Calculated properties

formula & space group & case & functional & result & experiment \\
\hline
Fe3Ga2 & C2/m & (001) surface & RPBE & O adsorption energy (RPBE) -0.01 eV & - \\
Nb$_3$Ag (001) surface & C2/m, #12 & - & r²SCAN & E$_{surf}$ 0.9 J/m² & - \\
MgIr$_3$B$_4$ (130) surface & Cmcm, #63 & - & the study of adsorption in BEEF-vdW (on RPBE's structures) & BEEF-vdW ensemble uncertainty in the H adsorption energy 0.06 eV & - \\
Sc3GaO6 & R-3 & - & HSE06 & calculated electronic band gap 6.3 eV & - \\
Ca$_2$Ir$_2$Al & Immm, #71 & - & r²SCAN & magnetization M 0.0 μB/atom & - \\
CoAlO$_3$ & R3c, #161 & - & r²SCAN & electronic part of the relative permittivity at the r²SCAN level 6.71 & - \\
MoPt3 & C2/m & - & r²SCAN & theoretical density 18.63 g/cm³; formation energy with respect to competing phases 13 meV per atom; cohesive energy E$_c$ 5.97 eV/atom; electronic DOS g(E$_F$) 0.79 per eV per atom & - \\
NaMg2InTe4 & I-42m & (102) surface & r2SCAN+rVV10 & IP 5.5 eV & - \\
Cr8PaSn8As7O48 & C2 & - & r2SCAN+U & calculated electronic band gap 2.1 eV & - \\
ScTaN & P6$_3$mc, #186 & - & r²SCAN & magnetization M 0.0 μB/atom & - \\
CsTa4Te8 & P-6m2, No. 187 & - & r2SCAN+rVV10 & B$_0$ 24 GPa & - \\
CaPd$_2$Ga$_2$ (001) surface & I4/mmm, #139 & - & r²SCAN & E$_{surf}$ 1.0 J/m² & - \\
LiBaCuSiTe$_4$ & I-4, #82 & - & the study of doping limits (r2SCAN, against HSE06's band edges) & n-type pinning energy below the CBM 0.81 eV & - \\
Mn$_4$GaSe$_8$ & F-43m, #216 & - & r²SCAN & calculated electronic band gap 0.0 eV & - \\
Na$_4$BC$_{11}$(BH$_4$)$_2$ & C2, #5 & - & r2SCAN+rVV10 & theoretical density 1.76 g/cm³; formation energy with respect to competing phases 15 meV per atom; cohesive energy E$_c$ 5.09 eV/atom; electronic DOS g(E$_F$) 0.08 per eV per atom & - \\
Zr$_{26}$N$_{27}$ & Fm-3m, #225 & - & r²SCAN & shear modulus G 160 GPa; Young modulus 397 GPa & - \\
ScBe$_2$ & P6/mmm, #191 & - & r²SCAN & formation energy from the elements -0.1 eV/atom & - \\
BaScSi & P4/nmm, #129 & - & r2SCAN+rVV10 & theoretical density 4.03 g/cm³; formation energy with respect to competing phases 47 meV per atom; cohesive energy E$_c$ 4.34 eV/atom; electronic DOS g(E$_F$) 0.44 per eV per atom & - \\
Na$_2$CaBr$_4$ & I4/mmm, #139 & - & DD-r2SCANH with spin-orbit coupling & calculated electronic band gap 7.2 eV & - \\
α-NbO2 & I41/a & - & r²SCAN & theoretical density 5.88 g/cm³; formation energy with respect to competing phases -20 meV per atom; cohesive energy E$_c$ 6.83 eV/atom & density = 5.9 g/cm³ (X-ray), cohesive energy = 6.9272 eV per atom (tetragonal, 0 K) \\
Al3AsS3 & Pc & - & a search for surface states (r2SCAN+rVV10) & semilocal-DFT surface bandgap 2.43 eV & - \\
Sr$_3$MnTi$_4$O$_{12}$ & P4$_2$/nmc, #137 & - & r2SCAN+U & theoretical density 5.03 g/cm³; formation energy with respect to competing phases 50 meV per atom & - \\
ZrNb$_2$C$_2$ & R-3m, #166 & - & r²SCAN & formation energy from the elements -0.8 eV/atom & - \\
Y$_{11}$Al$_2$Ge$_8$ & I4/mmm, #139 & - & r²SCAN & B$_0$ 76 GPa & - \\
Sc3Ag2Zn2 & I4/mmm & (110) surface & RPBE & RPBE-calculated adsorption energy E$_{ads}$ for OH -2.13 eV & - \\
Ba$_2$Ti$_5$O$_9$ & P4/mmm, #123 & - & r²SCAN & V/N 12 Å^3/atom & - \\
TiTaB$_3$ & Cmcm, #63 & - & r²SCAN & theoretical density 9.02 g/cm³; formation energy with respect to competing phases 16 meV per atom; cohesive energy E$_c$ 7.22 eV/atom; electronic DOS g(E$_F$) 0.15 per eV per atom & - \\
SnGe$_2$Si & I-42d, #122 & - & GGA-PBEsol & shear modulus G 43 GPa; Young modulus 107 GPa & - \\
MnCo$_6$Ir$_2$ & P-31m, #162 & - & r²SCAN & theoretical density 12.08 g/cm³; formation energy with respect to competing phases 118 meV per atom; cohesive energy E$_c$ 5.08 eV/atom; electronic DOS g(E$_F$) 0.84 per eV per atom & - \\
Zr$_{14}$C$_{10}$O$_2$N$_3$ (0001) surface & P-3m1, #164 & - & r²SCAN & vacuum work function 5.2 eV & - \\
Zr$_3$In$_2$N$_2$ & P6$_3$/mmc, #194 & - & r²SCAN & theoretical density 7.58 g/cm³; cohesive energy E$_c$ 5.64 eV/atom; electronic DOS g(E$_F$) 0.371 per eV per atom & - \\
Zn$_2$SiO$_4$ (zinc orthosilicate) & R-3, #148 & - & HSE06 & calculated smallest direct gap 4.78 eV; theoretical density 4.22 g/cm³; formation energy with respect to competing phases -42 meV per atom & band gap = 5.4 eV (willemite), density = 4 g/cm³ (willemite, specific gravity) \\